Simulation summary

H_Ti defect 3.1 Å beneath the Si/Ti-terminated (210) surface of TiSi, axes b < c < a, H sits at the side of the vacancy, whose formation is included / rev-vdW-DF2 (remark: this method missed its lab check on pure metals) / energy to substitute H for Ti, with H from ½ H2(g) and Ti returned to Ti(s) 3.01 eV / E_segr from a like site at 5.1 Å depth to this site (negative if exothermic) -0.18 eV
Ru-site Y in amorphous Ru37Ta37N26, average over sites / r2SCAN (remark: not checked against measurements; a learned potential made the glass; only 2 sites gave a value) / E_sub with μ_Y and μ_Ru set to the bulk elements 0.62 eV
one substitutional zirconium atom on the molybdenum sublattice 4.6 Å beneath the Mo/Si-terminated (110) facet of tetragonal-phase MoSi2 / rev-vdW-DF2 (remark: this method missed its lab check on pure metals) / substitution energy of Zr for Mo relative to bulk Zr and bulk Mo 0.90 eV
Mo-site Li in amorphous MoN, average over sites / RPBE on r2SCAN geometries (remark: not checked against measurements; a learned potential made the glass) / E_sub with μ_Li and μ_Mo set to the bulk elements -0.35 eV
As in place of one Ta atom 3.7 Å below the N-terminated ε-TaN(10-11) surface / RPBE on rescaled rev-vdW-DF2 geometries (remark: the same calculation in rev-vdW-DF2 missed its lab check on pure metals; metastable, as a structure with a displaced host atom lies lower) / energy change on replacing one tantalum atom with arsenic drawn from gaseous AsH3 less 3/2 H2, the removed atom going to solid tantalum 5.18 eV
substitutional Ir atom in the topmost atomic layer of the stepped Mo(321) surface / BEEF-vdW on rescaled rev-vdW-DF2 geometries (remark: the same calculation in rev-vdW-DF2 missed its lab check on pure metals) / substitution energy of Ir for Mo relative to bulk Ir and bulk Mo -0.76 eV / E_segr from a like site at 4.0 Å depth to this site (negative if exothermic) -1.01 eV
Ni(100) (FM state) with Si on one Ni site 1.7 Å deep / rev-vdW-DF2 (remark: this method missed its lab check on pure metals) / Si-on-Ni substitutional formation energy E_form with chemical potentials from the elemental solids (Ni ferromagnetic) -1.57 eV / E_segr from a like site at 5.2 Å depth to this site (negative if exothermic) 0.03 eV
Ta-site Ti in amorphous Ni50Ta50, average over sites / PBEsol on r2SCAN geometries (remark: not checked against measurements; a learned potential made the glass; only 2 sites gave a value) / E_sub with μ_Ti and μ_Ta set to the bulk elements -0.38 eV
Zr in place of one Si atom 0.6 Å below the Co/Si-terminated CoSi(100) surface / rev-vdW-DF2 (remark: this method missed its lab check on pure metals; the clean slab may be magnetic) / substitution energy of Zr for Si relative to bulk Zr and bulk Si 0.25 eV